HSE06@PBE run on SnSiC2 in P63mc, -1.6% biaxial strain in the (0001) plane finished: calculated smallest direct gap = 3.020 eV
PW91 run on GeSi2 in P3m1, +2% uniaxial strain along [0001], other dimensions held finished: electron effective mass m* = 0.29 m0
DFT-r2SCAN run on K6Mn7O14 in R-3 finished: largest local magnetic moment (spin contribution) = 3.810 μ_B
DFT-PBE run on NaAlTe2 in I4/mcm, under biaxial strain of -1.5% in the (001) plane, other dimensions fixed finished: electron effective mass m* = 0.28 m0
WC run on RhRuAl2 in P4/mmm (remark: doubtful: it includes the strain energy of another functional's geometry) finished: formation energy per atom = -0.9 eV/atom
PBEsol+D3(BJ) run on Al4PAs2Sb in Amm2 finished: formation energy per atom = -0.3 eV/atom
DFT-r2SCAN run on SrAl2ZrO6 in P4/mmm, P = 2 GPa finished: cell volume per atom = 10 A^3/atom
DFT-PBE run on osbornite (titanium mononitride), +3.6% (001) biaxial strain finished: density = 5.069 g cm⁻³, ⟨d_NN⟩ = 2.092 angstrom, shortest Ti–neighbor distance in the first coordination shell = 2.092 angstrom, longest Ti–neighbour distance in the first coordination sphere = 2.201 angstrom, strain along the (001) plane normal = -1.547 %; vs observed: unstrained TiN (cubic (fcc), Fm-3m): density = 5.4 g/cm³
DFT-PBEsol run on Ba2OsCdC6 in Fm-3m finished: cell length a = 8.607 angstrom, density = 6.766 g cm⁻³, ⟨d_NN⟩ = 2.225 angstrom
DFT-PBE run on MgCdCo2O4 in Pm finished: net spin moment = 0.8 μB/atom
DFT (LDA) run on Fe3Pd in R-3m finished: formation energy per atom = 0.2 eV/atom
rev-vdW-DF2 run on Si4Sb3Br3 in P21/m finished: formation energy per atom = 0.0 eV/atom
DFT-PBEsol run on Zn3InScO6 in R3m, keeping the Zn3InGaO6 lattice finished: orientationally averaged effective hole mass (harmonic average) = 0.998 m0
DFT-PBEsol run on ordered Al0.2Ga0.8 in P4/nbm finished: formation energy per atom = 0.0 eV/atom
optB86b-vdW run on ordered Sn0.2Si0.8 in R3m, under biaxial strain of +2.4% in the (0001) plane, other dimensions fixed (remark: doubtful: the gap is so narrow that the bands may be crossed or inverted) finished: calculated smallest direct gap = 0.129 eV
SevenNet-0 (machine-learned potential) run on Na2FeO3 in Cmc21, +0.5% biaxial strain in the (001) plane finished: cell volume per atom = 15 A^3/atom
PET-OMat-S (machine-learned potential) run on Al4PBi2Sb in Pmm2 finished: bulk modulus K = 49 GPa
r2SCAN+rVV10 run on GaBN2 in Pmm2 finished: density = 4.050 g cm⁻³, ⟨d_NN⟩ = 1.541 angstrom, cell length a = 2.776 angstrom, length of lattice vector b = 6.338 angstrom, lattice parameter c = 5.060 angstrom, average of the 3 shortest interatomic distances from the Ga site = 1.801 angstrom
DFT (LDA) run on lanthanum zirconate in Fd-3m, uniaxial strain ∥ [001]: -0.8% finished: electron effective mass m* = 0.87 m0
rigid-ion Morse (force field) run on ordered Zr0.25Ti0.75O2 in P2/m, +3% (100) biaxial strain finished: cell volume per atom = 11 A^3/atom
DFT-PBE run on Mg2CdZn2O5 in R3m, R3m configuration, 20% heteroatomic pairs finished: cell volume per atom = 13 A^3/atom
DFT-r2SCAN run on Mg2Cu in Fddd, +2% uniaxial strain along [010], other dimensions held finished: ⟨d_NN⟩ = 2.683 angstrom, shortest Mg–neighbor distance in the first coordination shell = 2.707 angstrom, longest Mg–neighbour distance in the first coordination sphere = 3.426 angstrom
HSE06@PBE run on WSSe, two-dimensional crystal, biaxial strain ε_∥ = +0.5% finished: calculated smallest direct gap = 2.221 eV
HSE06@PBE run on AgInPCl in P3m1, +3% biaxial strain in the (10-10) plane finished: calculated smallest direct gap = 1.248 eV